Compound; Case; Functional; Remark; Result
pristine surface of amorphous InGaZnO4; "C atom (bonded to 3 H and N; one of 4 alike) of intact adsorbed SiMe2(NMe2)2, surface coverage 0.86 nm⁻²"; r2SCAN on r2SCAN+rVV10 geometries; one small patch, and a learned potential made the glass; "Bader effective charge of carbon in the ground state 0.24 e; final-state partial charge on C from Bader analysis, including the charge of the core hole -0.82 e; adsorbate Bader electron gain in the core-hole state (overstates charge transfer) 0.14; spread of the C 1s initial-state shifts across like atoms (highest minus lowest) 0.34 eV"
amorphous Ga2O3; "O vacancy (charge +1; the missing O was bonded to 3 Ga; nearest metals Ga at 1.7 Å, Ga at 1.9 Å, Ga at 2.1 Å, Ga at 3.0 Å and Ga at 3.5 Å)"; r²SCAN; "not checked against measurements; a learned potential made the glass; this form is never the stable one in HSE06"; "rms EPR linewidth ΔB_rms (whole pattern, In, Ga and H hyperfine structure) 70.5 mT; residual In, Ga and H hyperfine-induced ESR width without the dominant nucleus (SD of the full spectrum about its centre) 14.5 mT; participation ratio P of the spin distribution (~180-atom cell, whole cell = 1) 0.041"
beta-Si3N4; complex formed by a Ge-on-Si substitution and a N monovacancy, N site type: 3 × Si at mean 1.74 Å, spin polarization 1 μB at q = -2 and 0 μB at q = -3, metastable minimum used for q = -3; HSE; such energies were too low in their lab check; "vertical defect-to-conduction-band transition energy, initial charge -3 1.96 eV; vertical emission energy for radiative hole capture at charge state -3 3.81 eV"
perovskite SrTiO3 with 2 Hf for Ti in 8 formula units; one quasi-random cell, stress-free, space group Cc, pseudocubic axes a ≤ b ≤ c; GGA-PBEsol; "the same calculation in PBEsol on the r2SCAN+rVV10 structure missed its lab check; functionals give different space groups"; "electronic contribution to the permittivity along a 5.61; bb component of the electronic dielectric tensor 5.61; clamped-ion dielectric constant in the c direction 5.32"